## V3O4 (I41md)
r2SCAN+U results
E(lowest collinear) − E(noncollinear): 0.0 meV per magnetic atom
energy lowering due to spin noncollinearity with the structure frozen: 0.0 meV per magnetic atom
noncoplanar energy gain ΔE vs. the lowest collinear or coplanar spin arrangement: 0.0 meV per magnetic atom
stabilization energy of the most stable spin configuration found, collinear or not, relative to the trial's own configuration: 0.0 meV per magnetic atom
net moment per magnetic atom from an unconstrained noncollinear calculation: 0.00 Bohr magnetons
μ₀M (noncollinearity allowed): 0.00 T

## trigonal CaFeCuAs2 (P3m1)
r2SCAN meta-GGA results
E(lowest collinear) − E(noncollinear): 26.9 meV per magnetic atom
energy lowering due to spin noncollinearity with the structure frozen: 34.5 meV per magnetic atom
noncoplanar energy gain ΔE vs. the lowest collinear or coplanar spin arrangement: 0.0 meV per magnetic atom
stabilization energy of the most stable spin configuration found, collinear or not, relative to the trial's own configuration: 26.9 meV per magnetic atom
angle between the closest noncollinear magnetic moments: 120 degrees
net moment per magnetic atom from an unconstrained noncollinear calculation: 0.00 Bohr magnetons

## triclinic Co3FeF12 (P-1)
r2SCAN+U results
E(lowest collinear) − E(noncollinear): 7.3 meV per magnetic atom
energy lowering due to spin noncollinearity with the structure frozen: 6.6 meV per magnetic atom
noncoplanar energy gain ΔE vs. the lowest collinear or coplanar spin arrangement: 0.0 meV per magnetic atom
stabilization energy of the most stable spin configuration found, collinear or not, relative to the trial's own configuration: 7.3 meV per magnetic atom
angle between the closest noncollinear magnetic moments: 114 degrees
net moment per magnetic atom from an unconstrained noncollinear calculation: 0.06 Bohr magnetons